First-principles data

crystal  space group  case  functional  result
monoclinic ZnCdSeTe  Pm, #6  +2% biaxial strain parallel to (001)  PET-MAD-S 1.6+D3(BJ) (machine-learned potential)  strain energy 5.136 meV per atom; average in-plane stress (σ$_{xx}$ + σ$_{yy}$)/2 (tensile > 0) 1.450 GPa
trigonal AlGa$_5$N$_6$  P31m, #157  +1.5% (0001) biaxial strain, out-of-plane dimension fixed  GGA-PBE  lowest optical-branch frequency at the BZ center (negative for an imaginary mode) 145.2 cm-1; mean electronic dielectric constant ε$_∞$ 5.857; mean long-wavelength refractive index 2.420